Compound	Space group	Functional	Result
tetragonal W₂CrMn₅B₂	P4/mbm	r²SCAN	avg. Bader vol. (W) 15.2 Å^3; avg. Bader vol. (Cr) 11.2 Å^3; avg. Bader vol. (Mn) 10.5 Å^3; avg. Bader vol. (B) 9.0 Å^3
hexagonal TmNiIn	P6̄2m	r²SCAN	avg. Bader vol. (Tm) 16.0 Å^3; avg. Bader vol. (Ni) 19.2 Å^3; avg. Bader vol. (In) 22.5 Å^3
Co2PdPtSi2	P4mm	r²SCAN	avg. Bader vol. (Co) 10.8 Å^3; avg. Bader vol. (Pd) 15.7 Å^3; avg. Bader vol. (Pt) 18.6 Å^3; avg. Bader vol. (Si) 9.6 Å^3
tetragonal La₂MgRh₃Sb₄	P4̄m2	r²SCAN	avg. Bader vol. (La) 23.3 Å^3; avg. Bader vol. (Mg) 6.4 Å^3; avg. Bader vol. (Rh) 22.4 Å^3; avg. Bader vol. (Sb) 26.7 Å^3
triclinic C₂₄H₂₈I₂N₄Pd	P1̄	r²SCAN+rVV10	avg. Bader vol. (N) 11.0 Å^3; avg. Bader vol. (H) 7.0 Å^3; avg. Bader vol. (Pd) 18.7 Å^3; avg. Bader vol. (C) 10.2 Å^3; avg. Bader vol. (I) 51.5 Å^3
trigonal Na₂IrAgH₆	P3̄m1	r²SCAN	avg. Bader vol. (Na) 10.1 Å^3; avg. Bader vol. (Ir) 19.0 Å^3; avg. Bader vol. (Ag) 30.0 Å^3; avg. Bader vol. (H) 9.2 Å^3
monoclinic C₅H₁₁N₃S	P2₁/c	r²SCAN+rVV10	avg. Bader vol. (C) 8.8 Å^3; avg. Bader vol. (H) 5.8 Å^3; avg. Bader vol. (N) 13.2 Å^3; avg. Bader vol. (S) 31.0 Å^3
tetragonal Mg₃Pd₁₂Au	P4/mmm	r²SCAN	avg. Bader vol. (Mg) 5.3 Å^3; avg. Bader vol. (Pd) 17.6 Å^3; avg. Bader vol. (Au) 17.2 Å^3
rhombohedral ZrNb₂Co₉	R3̄m	r²SCAN	avg. Bader vol. (Zr) 13.6 Å^3; avg. Bader vol. (Nb) 14.4 Å^3; avg. Bader vol. (Co) 12.4 Å^3
hexagonal Sr₃Co(CN)₃	P6₃/m	r²SCAN	avg. Bader vol. (Sr) 19.1 Å^3; avg. Bader vol. (Co) 20.3 Å^3; avg. Bader vol. (C) 11.6 Å^3; avg. Bader vol. (N) 20.2 Å^3
CmTeF	P4/nmm	r²SCAN	Bader basin volume averaged over Cm sites 19.2 Å^3; avg. Bader vol. (Te) 34.6 Å^3; avg. Bader vol. (F) 12.4 Å^3
orthorhombic Nb₃Cu₄Si₄	Immm	r²SCAN	avg. Bader vol. (Nb) 14.4 Å^3; avg. Bader vol. (Cu) 12.3 Å^3; avg. Bader vol. (Si) 14.6 Å^3
tetragonal VZnAl₂	I4̄m2	r²SCAN	avg. Bader vol. (V) 13.7 Å^3; avg. Bader vol. (Zn) 17.4 Å^3; avg. Bader vol. (Al) 13.1 Å^3
trigonal KAlCr₂O₈	P3̄m1	r²SCAN	avg. Bader vol. (K) 19.0 Å^3; avg. Bader vol. (Al) 3.1 Å^3; avg. Bader vol. (Cr) 7.3 Å^3; avg. Bader vol. (O) 16.6 Å^3
orthorhombic Y₂NiIr₂	Immm	r²SCAN	avg. Bader vol. (Y) 14.9 Å^3; avg. Bader vol. (Ni) 16.2 Å^3; avg. Bader vol. (Ir) 24.8 Å^3
orthorhombic W₂RhIr	Pmmm	r²SCAN	avg. Bader vol. (W) 13.5 Å^3; avg. Bader vol. (Rh) 15.1 Å^3; avg. Bader vol. (Ir) 16.9 Å^3
tetragonal La₂Pt₄ZnAs₃	P4̄m2	r²SCAN	avg. Bader vol. (La) 21.1 Å^3; avg. Bader vol. (Pt) 21.8 Å^3; avg. Bader vol. (Zn) 13.1 Å^3; avg. Bader vol. (As) 17.5 Å^3
triclinic C₃₃H₂₄N₄	P1	r²SCAN+rVV10	avg. Bader vol. (C) 10.2 Å^3; avg. Bader vol. (H) 6.6 Å^3; avg. Bader vol. (N) 16.4 Å^3
cubic Mn₃GaC	Pm3̄m	r²SCAN	avg. Bader vol. (Mn) 11.5 Å^3; avg. Bader vol. (Ga) 18.1 Å^3; avg. Bader vol. (C) 10.4 Å^3
tetragonal Cu₁₂ZnGe₃	P4/mmm	r²SCAN	avg. Bader vol. (Cu) 11.7 Å^3; avg. Bader vol. (Zn) 11.8 Å^3; avg. Bader vol. (Ge) 14.8 Å^3
hexagonal AlHf₄N₃	P6₃/mmc	r²SCAN	avg. Bader vol. (Al) 21.7 Å^3; avg. Bader vol. (Hf) 12.9 Å^3; avg. Bader vol. (N) 11.9 Å^3
rhombohedral CsAg₂InCl₆	R3	r²SCAN+rVV10	avg. Bader vol. (Cs) 36.7 Å^3; avg. Bader vol. (Ag) 20.3 Å^3; avg. Bader vol. (In) 14.1 Å^3; avg. Bader vol. (Cl) 29.1 Å^3
monoclinic Mn₂F₇	C2/c	r²SCAN+U+rVV10	avg. Bader vol. (Mn) 7.0 Å^3; avg. Bader vol. (F) 14.0 Å^3
cuspidine-type La₄Ga₂O₉	-	r²SCAN	avg. Bader vol. (La) 19.4 Å^3; avg. Bader vol. (Ga) 9.8 Å^3; avg. Bader vol. (O) 16.4 Å^3
orthorhombic Ti₂AuZn₆	Cmmm	r²SCAN	avg. Bader vol. (Ti) 12.1 Å^3; avg. Bader vol. (Au) 22.1 Å^3; avg. Bader vol. (Zn) 15.3 Å^3
cubic K₂CuRhCl₆	Fm3̄m	r²SCAN	avg. Bader vol. (K) 21.0 Å^3; avg. Bader vol. (Cu) 11.0 Å^3; avg. Bader vol. (Rh) 13.7 Å^3; avg. Bader vol. (Cl) 26.6 Å^3
tetragonal YTi₂Pd₉	P4/mmm	r²SCAN	avg. Bader vol. (Y) 13.0 Å^3; avg. Bader vol. (Ti) 9.7 Å^3; avg. Bader vol. (Pd) 17.1 Å^3
CaLaRu2Ge2	P4mm	r²SCAN	avg. Bader vol. (Ca) 15.1 Å^3; avg. Bader vol. (La) 25.5 Å^3; avg. Bader vol. (Ru) 19.2 Å^3; avg. Bader vol. (Ge) 24.7 Å^3
monoclinic Sc₄As₂TeSe	P2/m	r²SCAN	avg. Bader vol. (Sc) 11.5 Å^3; avg. Bader vol. (As) 30.6 Å^3; avg. Bader vol. (Te) 35.7 Å^3; avg. Bader vol. (Se) 31.2 Å^3
monoclinic Rb₂Cu₂PdBr₆	C2/m	r²SCAN+rVV10	avg. Bader vol. (Rb) 28.4 Å^3; avg. Bader vol. (Cu) 14.9 Å^3; avg. Bader vol. (Pd) 21.1 Å^3; avg. Bader vol. (Br) 33.9 Å^3
cubic PdInSn	F4̄3m	r²SCAN	avg. Bader vol. (Pd) 21.4 Å^3; avg. Bader vol. (In) 20.9 Å^3; avg. Bader vol. (Sn) 24.0 Å^3
orthorhombic Ti₂VB₄	Immm	r²SCAN	avg. Bader vol. (Ti) 9.5 Å^3; avg. Bader vol. (V) 8.5 Å^3; avg. Bader vol. (B) 9.3 Å^3